Computed values

Calculations on the Cd-Cd pair (Cd<sub>In</sub>–Cd<sub>In</sub>) in cubic InP (F-43m, No. 216) (charge -1, spin 1/2, about C2v symmetry, nucleus: In with 4 P at 2.54 to 2.57 Å, 4.88 Å from the atom with the most spin, mean of 4 alike) with PBEsol on HSE06 geometries (remark: probably depends on the cell's size; the isotropic part lacks core polarization) yield an isotropic ¹¹⁵In hyperfine coupling a of -19.8 MHz and an axial ¹¹⁵In hyperfine coupling b (A∥ = a + 2b) of -0.62 MHz.
With HSE06 hybrid DFT, we obtain for N on O's site next to Zn on In's site in bixbyite In2O3 (Ia-3) (charge +1, spin 1/2, on the In site with 6 O at a mean 2.19 Å, about C1 symmetry, nucleus: In with 5 O at 2.12 to 2.24 Å and 1 N at 2.29 Å, 2.29 Å from the atom with the most spin) (remark: the isotropic part lacks core polarization) an isotropic ¹¹⁵In hyperfine coupling a of -105 MHz and an axial ¹¹⁵In hyperfine coupling b (A∥ = a + 2b) of 3.09 MHz.
With r2SCAN on HSE06 geometries, we obtain for the N-W pair (N<sub>O</sub>–W<sub>In</sub>) in Ga1 In1 O4 Zn1 (P2/m, No. 10) (Ga and Zn ordered in rows, charge +1, spin 1/2, on the In site with 6 O at a mean 2.19 Å and the O site with 1 Ga and 3 In at a mean 2.15 Å, about Cs symmetry, nucleus: In with 6 O at 2.15 to 2.23 Å, 3.32 Å from the atom with the most spin, mean of 2 alike) (remark: sensitive to the k-mesh; the isotropic part lacks core polarization) an isotropic ¹¹⁵In hyperfine coupling a of 690 MHz and an axial ¹¹⁵In hyperfine coupling b (A∥ = a + 2b) of 6.25 MHz.